DFT results

Formula & Space group & System & Functional & Remark & Voronoi atomic spin population ρ [electrons] \\
\hline
polar orthorhombic hafnia & Pca2_1 & tungsten-for-hafnium substitution (W_Hf), charge -3, spin 1/2, about C1 symmetry, nucleus: W with 5 O at 2.03 to 2.32 Å and 1 Hf at 2.92 Å, part of the defect and with the most spin & PBEsol on HSE06 geometries & the electron may be partly the host's own & 0.744 \\
4H-silicon carbide & - & carbon–scandium defect pair (C_Si–Sc_Si), 4H polytype, charge 0, spin 1/2, on the hexagonal site of Si and the quasi-cubic site of Si, about Cs symmetry, nucleus: Si with 4 C at 1.84 to 1.88 Å, 1.86 Å from the atom with the most spin, mean of 2 alike & DD-PBE0 on HSE06 geometries & - & 0.011 \\